Relaxed structures from a DFT study of Te on P's site at the In core of the 90° Shockley partial in InP (F-43m)

They can include metastable forms and reference structures, such as a clean host or a free molecule. Learned potentials proposed many of the starting structures, and made any amorphous part.

The defect in the dipole's cell (In288P287Te, charge +1), relaxed in r2SCAN:
576
Lattice="20.4103 -20.5032 0.021 22.9027 20.5032 -0.0398 0 0 16.707" pbc="T T T"
P 11.417 -10.675 0.022
P 21.136 -7.263 0.001
P 28.3 -7.263 0
In 8.945 -6.38 0.016
In 23.545 -6.399 -0.001
In 30.699 -6.43 0.022
P 30.779 -3.864 0.008
P 37.689 -3.929 0
P 8.844 -3.822 0.013
In 3.954 -2.978 0.004
In 18.933 -2.988 -0.004
In 1.103 0.428 0.007
In 8.166 0.429 0.034
P 36.877 2.935 -0.006
P 22.084 2.993 -0.015
In 24.501 3.869 -0.015
P 24.604 6.423 -0.008
P 31.885 6.357 0.039
P 17.453 6.464 -0.001
In 34.308 7.245 -0.007
In 19.846 7.295 -0.008
In 27.024 7.266 -0.001
P 12.647 9.802 -0.018
P 19.844 9.842 0.002
P 27.053 9.826 -0.006
In 15.042 10.634 0.029
In 22.24 10.698 -0.011
In 29.471 10.679 0.008
P 29.435 13.243 -0.015
P 22.18 13.254 -0.016
In 17.389 14.028 -0.005
In 24.584 14.105 -0.022
In 19.634 17.493 -0.03
P 3.53 -0.44 0.072
In 14.668 0.631 0.139
In 31.869 3.778 0.113
P 15.003 13.18 0.087
In 33.181 -3.087 0.288
P 33.93 -0.617 0.902
In 12.089 0.742 1.115
P 36.002 -0.629 1.744
P 12.742 -3.762 1.929
In 12.673 -6.348 2.018
P 30.053 -0.499 2.006
In 25.399 0.447 1.989
In 40.843 0.448 2.041
P 11.433 3.068 1.981
In 6.744 3.907 2.027
In 13.798 3.97 2.018
In 9.06 7.288 2.028
P 22.836 20.057 2.048
P 17.622 -17.507 2.091
In 20.032 -16.647 2.096
P 19.911 -14.094 2.093
P 27.079 -14.054 2.066
In 15.03 -13.272 2.099
In 22.316 -13.24 2.091
P 15.037 -10.692 2.095
P 22.284 -10.684 2.088
P 29.446 -10.676 2.076
In 31.856 -9.896 2.086
In 10.212 -9.782 2.115
In 17.463 -9.828 2.095
In 24.682 -9.82 2.088
P 31.842 -7.359 2.092
P 17.517 -7.259 2.098
P 24.718 -7.265 2.085
P 10.223 -7.194 2.103
In 19.945 -6.407 2.092
In 27.118 -6.421 2.084
P 27.225 -3.863 2.074
P 5.208 -3.821 2.106
P 20.101 -3.845 2.094
In 36.511 -3.142 2.103
In 22.528 -2.967 2.077
In 29.621 -3.039 2.093
In 7.625 -2.926 2.124
In 15.276 -2.945 2.07
P 15.94 -0.446 2.086
P 22.958 -0.428 2.056
In 4.778 0.431 2.136
In 18.324 0.437 2.084
P 4.388 2.977 2.072
P 18.522 2.994 2.077
P 25.715 2.993 2.061
In 35.544 3.717 2.081
In 28.169 3.823 2.072
In 20.919 3.862 2.079
P 35.508 6.314 2.069
P 21.012 6.417 2.083
P 28.244 6.389 2.081
P 13.846 6.496 2.075
In 30.678 7.232 2.132
In 16.254 7.278 2.088
In 23.412 7.283 2.083
P 16.246 9.819 2.113
P 23.436 9.842 2.081
P 30.702 9.813 2.096
In 18.638 10.669 2.092
In 25.846 10.696 2.081
P 18.583 13.219 2.094
P 25.805 13.258 2.072
In 20.969 14.088 2.076
In 28.218 14.12 2.074
P 20.833 16.643 2.058
In 23.219 17.511 2.05
In 34.222 -6.538 2.222
P 7.243 -0.382 2.257
P 33.035 2.882 2.251
P 34.162 -4.001 2.409
In 32.354 0.414 2.652
Te 12.312 -0.433 3.813
In 28.834 0.428 4.038
In 37.081 0.425 3.991
In 11.543 -3.175 4.112
P 26.451 -0.44 4.128
P 39.559 -0.439 4.057
P 36.848 2.968 4.15
P 7.868 3.112 4.139
P 14.951 3.06 4.116
In 39.287 3.836 4.131
In 10.262 3.934 4.106
P 10.258 6.474 4.111
P 24.43 16.648 4.144
In 19.633 17.526 4.134
P 21.226 -17.519 4.183
In 23.624 -16.659 4.186
P 16.276 -14.107 4.181
P 23.504 -14.106 4.18
In 18.695 -13.248 4.18
In 25.896 -13.248 4.173
P 11.42 -10.688 4.197
P 18.675 -10.688 4.178
P 25.851 -10.698 4.174
In 28.247 -9.869 4.168
In 13.834 -9.782 4.175
In 21.089 -9.832 4.176
P 21.139 -7.273 4.174
P 28.246 -7.329 4.173
P 13.858 -7.195 4.155
In 30.658 -6.592 4.186
In 16.309 -6.377 4.182
In 23.544 -6.403 4.17
In 8.996 -6.305 4.199
P 30.639 -4.069 4.165
P 37.699 -3.904 4.205
P 16.438 -3.807 4.188
P 23.686 -3.847 4.165
P 8.985 -3.696 4.209
In 3.928 -2.992 4.187
In 18.911 -2.963 4.175
In 26.092 -2.986 4.16
P 3.533 -0.449 4.177
P 19.37 -0.43 4.227
In 1.126 0.434 4.152
In 21.806 0.44 4.172
In 14.969 0.526 4.195
P 29.361 2.946 4.183
P 22.095 2.99 4.163
In 17.358 3.875 4.161
In 24.513 3.857 4.153
P 31.88 6.347 4.244
P 17.422 6.422 4.179
P 24.617 6.418 4.164
In 34.31 7.228 4.165
In 12.652 7.293 4.165
In 19.821 7.267 4.171
In 27.035 7.273 4.166
P 12.639 9.83 4.173
P 19.832 9.818 4.176
P 27.071 9.841 4.165
In 15.048 10.618 4.21
In 22.227 10.683 4.171
In 29.492 10.709 4.177
P 22.172 13.238 4.164
P 29.48 13.288 4.161
In 17.39 14.044 4.188
In 24.572 14.093 4.159
In 31.853 3.769 4.334
P 15.023 13.155 4.264
In 8.294 0.597 4.404
In 32.925 -3.125 4.489
P 32.254 -0.636 5.127
In 10.68 0.666 5.842
P 30.176 -0.632 5.949
P 36.12 -0.503 6.137
In 40.812 0.432 6.147
In 29.582 -3.125 6.238
In 25.367 0.461 6.244
P 11.437 3.075 6.189
In 20.905 3.846 6.249
In 13.838 3.877 6.246
In 28.134 3.853 6.244
P 13.835 6.427 6.239
In 9.065 7.276 6.215
P 25.792 13.237 6.246
In 20.968 14.094 6.249
In 28.204 14.092 6.248
P 20.828 16.653 6.226
In 23.214 17.522 6.229
P 22.842 20.071 6.193
P 17.597 -17.519 6.263
In 20.014 -16.661 6.268
P 19.9 -14.104 6.271
P 27.081 -14.065 6.274
In 22.307 -13.251 6.268
In 15.072 -13.229 6.27
P 15.053 -10.662 6.259
P 22.275 -10.692 6.267
P 29.448 -10.682 6.256
In 31.85 -9.875 6.287
In 10.215 -9.786 6.286
In 17.479 -9.817 6.264
In 24.673 -9.829 6.258
P 17.529 -7.256 6.256
P 24.705 -7.275 6.261
P 31.841 -7.336 6.298
P 10.224 -7.198 6.286
In 19.954 -6.406 6.259
In 27.107 -6.45 6.264
In 12.672 -6.344 6.283
P 5.179 -3.857 6.27
P 27.189 -3.897 6.26
P 12.739 -3.751 6.298
P 20.106 -3.849 6.253
In 36.503 -3.05 6.276
In 22.532 -2.976 6.256
In 7.58 -2.938 6.298
In 15.254 -2.915 6.285
P 6.965 -0.448 6.343
P 22.961 -0.438 6.258
In 4.596 0.422 6.308
In 18.167 0.437 6.322
P 4.379 2.981 6.261
P 18.497 2.985 6.255
P 25.695 3.004 6.253
In 35.638 3.841 6.28
In 6.75 3.89 6.264
P 21.005 6.405 6.258
P 28.234 6.412 6.263
P 35.557 6.4 6.256
In 16.233 7.256 6.273
In 23.409 7.268 6.252
In 30.665 7.258 6.309
P 16.24 9.802 6.297
P 23.431 9.827 6.256
P 30.698 9.831 6.273
In 18.634 10.652 6.266
In 25.842 10.677 6.255
P 18.589 13.202 6.266
In 34.233 -6.529 6.367
P 15.696 -0.376 6.429
P 33.219 2.938 6.432
P 34.187 -3.986 6.486
In 33.843 0.462 6.823
P 10.528 -0.463 8.133
In 29.135 0.434 8.189
In 37.357 0.402 8.17
In 25.89 -13.199 8.345
P 25.87 -10.651 8.347
In 28.274 -9.821 8.342
P 13.899 -7.247 8.342
In 16.335 -6.397 8.349
P 16.478 -3.839 8.339
P 23.695 -3.838 8.346
In 18.931 -2.989 8.348
In 26.102 -2.959 8.341
In 11.256 -2.934 8.283
P 39.742 -0.455 8.281
P 26.649 -0.433 8.257
In 21.789 0.444 8.33
P 36.877 2.934 8.347
P 7.935 2.984 8.328
P 22.082 2.992 8.342
P 29.396 2.975 8.311
P 15.016 3.11 8.343
In 10.289 3.919 8.295
In 17.392 3.909 8.349
In 24.498 3.867 8.34
In 39.29 3.85 8.325
P 24.603 6.421 8.348
P 10.251 6.458 8.304
In 34.308 7.244 8.349
In 12.655 7.259 8.329
In 19.837 7.286 8.348
P 12.646 9.798 8.339
P 27.051 9.824 8.349
In 22.235 10.693 8.345
P 22.177 13.25 8.339
P 29.432 13.239 8.343
In 17.388 14.027 8.35
In 24.58 14.101 8.335
P 24.442 16.657 8.318
In 19.633 17.493 8.323
P 21.212 -17.521 8.358
In 23.607 -16.656 8.363
P 16.279 -14.094 8.363
P 23.508 -14.098 8.356
In 18.699 -13.239 8.361
P 11.417 -10.676 8.381
P 18.674 -10.677 8.358
In 13.845 -9.817 8.358
In 21.088 -9.824 8.354
P 21.136 -7.263 8.353
P 28.301 -7.266 8.352
In 8.942 -6.385 8.376
In 23.545 -6.399 8.351
In 30.699 -6.431 8.375
P 30.779 -3.865 8.361
P 37.688 -3.93 8.353
P 8.838 -3.828 8.382
In 3.947 -2.983 8.368
P 19.388 -0.458 8.353
P 3.51 -0.446 8.427
In 1.089 0.427 8.359
In 8.132 0.407 8.43
P 17.445 6.449 8.357
P 31.885 6.356 8.394
In 27.023 7.264 8.354
P 19.84 9.835 8.357
In 15.04 10.631 8.386
In 29.47 10.676 8.364
P 15.002 13.178 8.441
In 14.539 0.604 8.547
In 31.87 3.778 8.467
In 33.181 -3.087 8.641
P 33.931 -0.617 9.255
In 12.06 0.604 9.841
P 36.003 -0.629 10.097
P 12.755 -3.728 10.29
In 25.403 0.447 10.341
P 17.621 -17.508 10.444
In 20.03 -16.647 10.449
P 19.91 -14.093 10.446
P 27.078 -14.056 10.419
In 22.316 -13.24 10.443
P 22.283 -10.683 10.44
P 29.444 -10.674 10.43
In 31.855 -9.895 10.44
In 17.464 -9.826 10.448
In 24.682 -9.82 10.439
P 31.841 -7.358 10.445
P 24.718 -7.265 10.437
In 19.945 -6.407 10.444
In 27.117 -6.421 10.434
In 12.67 -6.308 10.389
P 27.225 -3.863 10.427
P 20.099 -3.846 10.446
In 22.526 -2.968 10.43
In 29.621 -3.039 10.446
In 15.281 -2.925 10.41
P 30.054 -0.499 10.358
P 22.964 -0.43 10.408
In 40.839 0.447 10.395
P 4.385 2.98 10.425
P 11.431 3.047 10.373
P 18.517 2.985 10.435
P 25.718 2.993 10.414
In 35.545 3.717 10.435
In 28.171 3.825 10.425
In 6.746 3.903 10.385
In 20.91 3.858 10.435
In 13.791 3.953 10.402
P 35.509 6.314 10.425
P 21.008 6.413 10.438
P 28.247 6.392 10.435
P 13.842 6.483 10.434
In 9.058 7.29 10.386
In 16.248 7.269 10.446
In 23.409 7.281 10.437
P 23.435 9.84 10.436
In 18.635 10.664 10.447
In 25.845 10.696 10.436
P 18.581 13.215 10.448
P 25.806 13.256 10.427
In 20.966 14.085 10.431
In 28.22 14.121 10.434
P 20.83 16.64 10.413
In 23.215 17.51 10.406
P 22.83 20.055 10.405
In 15.031 -13.273 10.454
P 15.039 -10.694 10.451
In 10.214 -9.77 10.473
P 17.517 -7.258 10.451
P 10.229 -7.181 10.461
P 5.211 -3.822 10.464
In 36.511 -3.142 10.456
In 7.631 -2.923 10.508
P 15.913 -0.438 10.456
In 4.744 0.433 10.494
In 18.288 0.43 10.455
In 30.679 7.237 10.487
P 16.244 9.812 10.468
P 30.706 9.819 10.452
In 34.221 -6.538 10.576
P 7.188 -0.389 10.629
P 33.036 2.882 10.605
P 34.162 -4.001 10.763
In 32.355 0.414 11.005
P 12.344 -0.428 12.211
In 37.08 0.425 12.346
In 11.641 -2.888 12.446
P 39.559 -0.439 12.413
In 28.836 0.429 12.391
P 21.222 -17.518 12.536
In 23.62 -16.656 12.538
P 16.277 -14.109 12.534
P 23.502 -14.104 12.533
In 18.696 -13.247 12.533
In 25.894 -13.247 12.524
P 18.676 -10.686 12.531
P 25.85 -10.696 12.526
In 28.244 -9.863 12.519
In 13.835 -9.774 12.527
In 21.09 -9.832 12.529
P 21.139 -7.273 12.527
P 28.244 -7.324 12.526
P 13.862 -7.188 12.507
In 30.657 -6.59 12.539
In 16.312 -6.369 12.534
In 23.544 -6.403 12.523
P 30.639 -4.067 12.519
P 16.435 -3.804 12.538
P 23.685 -3.847 12.518
In 3.928 -2.992 12.542
In 18.905 -2.967 12.528
In 26.091 -2.986 12.513
P 3.517 -0.451 12.54
P 26.454 -0.44 12.481
In 1.117 0.435 12.511
In 14.735 0.41 12.537
In 21.813 0.44 12.522
P 29.362 2.948 12.536
P 14.933 2.979 12.47
P 22.1 2.99 12.514
P 36.849 2.968 12.504
P 7.871 3.117 12.495
In 17.323 3.839 12.513
In 39.287 3.835 12.485
In 10.264 3.946 12.47
In 24.517 3.86 12.505
P 17.412 6.395 12.531
P 24.621 6.422 12.517
P 10.255 6.486 12.472
In 34.311 7.232 12.519
In 12.651 7.297 12.52
In 19.808 7.254 12.525
In 27.04 7.282 12.519
P 12.639 9.833 12.526
P 19.827 9.808 12.53
P 27.081 9.851 12.519
In 22.222 10.678 12.524
In 29.502 10.731 12.53
P 22.17 13.234 12.518
P 29.507 13.313 12.514
In 17.39 14.045 12.542
In 24.571 14.092 12.512
P 24.429 16.646 12.498
In 19.632 17.526 12.488
P 11.422 -10.683 12.55
In 9.027 -6.24 12.551
P 37.698 -3.904 12.558
P 9.064 -3.63 12.559
P 19.384 -0.437 12.572
P 31.882 6.35 12.598
In 15.048 10.618 12.563
P 15.023 13.156 12.617
In 8.327 0.599 12.725
In 31.854 3.771 12.687
In 32.925 -3.124 12.842
P 32.254 -0.636 13.481
In 10.822 0.589 13.948
P 30.176 -0.632 14.302
P 36.12 -0.503 14.492
In 40.812 0.432 14.504
P 11.432 3.028 14.532
P 17.598 -17.519 14.617
In 20.014 -16.66 14.622
P 19.9 -14.103 14.625
P 27.077 -14.059 14.627
In 15.073 -13.229 14.622
In 22.307 -13.25 14.623
P 15.056 -10.663 14.608
P 22.275 -10.692 14.621
P 29.445 -10.668 14.609
In 31.85 -9.871 14.638
In 10.217 -9.772 14.636
In 17.48 -9.815 14.618
In 24.673 -9.828 14.612
P 17.529 -7.254 14.609
P 24.704 -7.275 14.615
P 10.231 -7.183 14.634
In 19.954 -6.406 14.613
In 27.106 -6.448 14.618
In 12.671 -6.309 14.616
P 27.189 -3.895 14.613
P 5.197 -3.845 14.618
P 20.105 -3.849 14.607
P 12.746 -3.721 14.626
In 29.582 -3.125 14.592
In 22.53 -2.976 14.609
In 36.503 -3.049 14.63
In 7.604 -2.916 14.618
In 15.255 -2.922 14.649
P 22.967 -0.439 14.609
In 18.167 0.438 14.644
In 25.371 0.462 14.597
P 4.375 2.985 14.612
P 18.503 2.984 14.601
P 25.698 3.005 14.605
In 20.909 3.847 14.597
In 35.638 3.841 14.633
In 6.745 3.896 14.608
In 13.82 3.867 14.563
In 28.136 3.856 14.597
P 13.835 6.42 14.588
P 21.007 6.406 14.609
P 28.237 6.415 14.616
P 35.558 6.401 14.608
In 9.057 7.293 14.564
In 16.232 7.252 14.619
In 23.411 7.271 14.603
P 16.24 9.799 14.649
P 23.435 9.83 14.609
P 30.702 9.839 14.625
In 18.634 10.651 14.617
In 25.846 10.683 14.606
P 18.589 13.201 14.619
P 25.8 13.243 14.598
In 20.968 14.094 14.602
In 28.213 14.104 14.594
P 20.827 16.653 14.58
In 23.214 17.522 14.582
P 22.841 20.072 14.555
P 31.841 -7.332 14.651
In 34.233 -6.527 14.72
P 6.982 -0.427 14.673
P 15.713 -0.388 14.736
In 4.611 0.428 14.653
In 30.667 7.265 14.661
P 34.187 -3.985 14.839
P 33.22 2.938 14.786
In 33.843 0.463 15.177
P 10.523 -0.476 16.301
In 29.135 0.435 16.544
In 37.357 0.402 16.525
In 11.263 -2.93 16.612
P 39.741 -0.455 16.637
P 26.649 -0.433 16.612
In 10.281 3.937 16.607
P 10.251 6.472 16.645
P 21.214 -17.521 16.712
In 23.609 -16.656 16.716
P 16.279 -14.094 16.716
P 23.508 -14.098 16.711
In 18.699 -13.238 16.715
In 25.889 -13.196 16.699
P 18.674 -10.677 16.711
P 25.87 -10.649 16.702
In 13.845 -9.818 16.703
In 21.089 -9.824 16.709
In 28.273 -9.817 16.699
P 13.9 -7.248 16.672
In 16.336 -6.4 16.704
P 16.479 -3.84 16.704
P 23.695 -3.838 16.7
In 26.102 -2.959 16.695
P 19.392 -0.456 16.684
In 21.794 0.445 16.677
P 7.932 2.998 16.675
P 29.395 2.975 16.664
P 15.036 3.145 16.672
In 17.415 3.928 16.692
In 39.29 3.851 16.68
In 12.658 7.264 16.672
P 24.448 16.661 16.669
